Computed values

VASP (PBE) gives 31 nm of germanium doped to 3×10²⁰ cm⁻³ with gallium over a background antimony concentration of 1×10¹⁷ cm⁻³ following a 1.2 s anneal at 700 °C an activated dopant concentration at the surface of 27.2 10¹⁹ cm⁻³.
r2SCAN+rVV10 predicts that PtZr (Pmma, No. 51) has a net magnetization of 0.00 μB per atom.
r²SCAN gives FeSi-type GaPd a crystal density of 9.92 g cm⁻³, a ΔE vs. competing phases of -75 meV per atom, a cohesive energy of 4.13 eV per atom and a density of states at the Fermi energy of 0.26 per eV per atom.
VASP (PBE, rigid bands) gives H|Si1Ge3|Br at +1% strain with 12.5×10¹² holes per cm² an electric-field-induced band gap shift of -114 meV.
GGA-PBE gives Ru2LaSi2 (I4/mmm, No. 139) a calculated electronic band gap of 0.00 eV. Experimentally, Ru2LaSi2 (I4/mmm) has a band gap of 0 eV (ThCr2Si2 type, a metal, no gap).
VASP (PBE) predicts that a (GeSi)(Si) region 0.5 µm thick with a doping level of 2 × 10¹⁵ cm⁻³ has a breakdown voltage of 14.0 V, an impact-ionization threshold energy of electrons Eth,e of 2.02 eV and an electron drift velocity at breakdown of 0.912 10⁷ cm/s.
HSE gives PdK2As2 (Cmcm, No. 63) a calculated electronic band gap of 1.56 eV.
r²SCAN gives the point defect H(i) in Rh17Ge22 (I-42d, No. 122) an E_bind (single H interstitial) of -0.65 eV, an excess volume of the cell with one added H atom over the pristine cell of 2.2 Å3 and a change in total magnetization of the cell upon insertion of one H atom of 0.00 Bohr magnetons.